Computed values

When substitutional Hf on the Nb site (5-fold site) in tetragonal Nb4N3 (on 1 of 20 sublattice sites) is calculated with GAM, the substitution energy is -1.13 eV.